[HISS] C_O near the a-Al2O3/a-InGaZnO4 interface, 6.3 Å into the amorphous InGaZnO4 from interface 2 (remark: one site in one model; shallow levels aren't counted; includes a wider rearrangement of the stack; a lower state of another sort isn't counted): stable charge across the gap of amorphous InGaZnO4 = 6 e
[TASK] In replacing Si near the amorphous SiO2/amorphous InGaZnO4 interface (structural model 2), 3.0 Å into the amorphous SiO2 from interface 1, at a site bonded to 4 O (remark: one site in one model; shallow levels aren't counted; a charge that is stable in HSE06 wasn't tried in r2SCAN): stable charge across the gap of amorphous InGaZnO4 = -1 e